Calculated properties

[r²SCAN] Au2Pd9Pt (space group P4/mmm, No. 123), neutral Pd monovacancy (site 1 of 4), relative to the pure elements, supercell of 24 atoms: defect formation energy = 1.07 eV
[PBEsol] Ta2MgBa3O9 (space group P-3m1, No. 164), Mo substituting for Ta, 1 out of 6: net μ_spin per cell = 1 Bohr magnetons
[HSE06+BSE] NaHF2 (space group Pnnm): binding energy E_bind of the lowest momentum-direct exciton = 2.362 eV, optical gap (lowest bright exciton) = 7.306 eV, n at 589 nm including e–h interaction = 1.358; vs experiment: NaHF2 (R-3m): refractive index 1.33 (single crystal, at 589 nm, along c)
[r²SCAN] ZnRu6Ti5 (space group C2/m, No. 12), Mn substituting for Ti (site 2 of 3), 1 out of 10: DOS near EF (about ±0.4 eV) = 0.497 states/eV per atom, spin polarisation near the Fermi level = 6.11 %, net μ_spin per cell = 2.599 Bohr magnetons, largest atomic spin magnetic moment = 3.401 Bohr magnetons
[r²SCAN] InNaSb (space group P1, No. 1), Te substituting for Sb (8-fold site), 1 out of 12: a-axis length = 4.574 Å, unit-cell parameter b = 5.903 Å, c = 7.732 Å, mean dopant-site bond length (CN = 8) = 3.230 Å, ΔV_atom/V_atom = 1.242 %
[PET-OMAD-S (machine-learned potential)] ordered In0.5Ga0.25Al0.25Sb (space group P-4m2, No. 115), B substituting for Ga, 1 out of 4: substitutional energy = 1.83 eV
[r2SCAN+SOC] RhBa2 (101) surface (space group P4_2/mnm, No. 136), 7.7-Å-thick slab: E_vac − EF = 1.98 eV
[HSE06+SOC] Mo2NbSe6, neutral Se monovacancy (next to 3 Mo) in a sheet, 27 atoms per supercell (remark: doubtful): theoretical largest gap near EF = 0.510 eV, theoretical HOMO-LUMO gap = 0.510 eV